- LiVH<sub>4</sub>P<sub>4</sub>O<sub>14</sub> (space group P-1): DFT-HSE06 calculated electronic band gap 3.60 eV
- C5H8O3S2 (space group P21/c): DFT-HSE06 calculated electronic band gap 4.07 eV
- C19H17ClO2 (space group P-1): r2SCAN+rVV10 calculated electronic band gap 2.98 eV
- Ba5S4I (space group C2/m): r2SCAN+rVV10 calculated electronic band gap 0.00 eV
- Li<sub>2</sub>CaTa<sub>2</sub>O<sub>7</sub> (space group I4/mmm): DFT-HSE06 calculated electronic band gap 3.66 eV
- NaAgZrS<sub>3</sub> (space group P2<sub>1</sub>/m): DFT-r2SCAN calculated electronic band gap 1.55 eV
- Cs2KScF6 (space group Fm-3m): DFT-HSE06 calculated electronic band gap 9.17 eV
- C4H4Br2O2 (space group Pbca): DFT-HSE06 calculated electronic band gap 3.27 eV
- Fe2Ni6Ge (space group C2/m): DFT-HSE06 calculated electronic band gap 0.00 eV
- Pd2MnIn (space group P4/mmm): DFT-r2SCAN calculated electronic band gap 0.00 eV
- Hg<sub>2</sub>TcF<sub>5</sub> (space group C2/m): DFT-HSE06 calculated electronic band gap 0.00 eV
- Cs<sub>2</sub>KFeOF<sub>5</sub> (space group I4mm): DFT-HSE06 calculated electronic band gap 3.66 eV
- PuRhH<sub>5</sub> (space group Immm): DFT-r2SCAN calculated electronic band gap 0.00 eV
- CrMnRhGa (space group F-43m): DFT-r2SCAN calculated electronic band gap 0.00 eV
- Bi2Sn2Se5 (space group P-3m1): DFT-HSE06 calculated electronic band gap 0.59 eV
- Hf<sub>2</sub>MoIr (space group P4/mmm): DFT-r2SCAN calculated electronic band gap 0.00 eV